## CeBe₁₃ [#226]
r2SCAN results
real permittivity ε′ at 633 nm: 2.8
Im(ε) at 633 nm: 16